DFT results

* Ag2PdGaF6 (space group P-1): DFT (r2SCAN) bulk over shear modulus 3.50, longitudinal sound speed 3.90 km/s, transverse sound speed 1.78 km/s, mean sound speed 2.00 km/s, Debye temperature 252 K, minimum lattice thermal conductivity 0.74 W/(m K)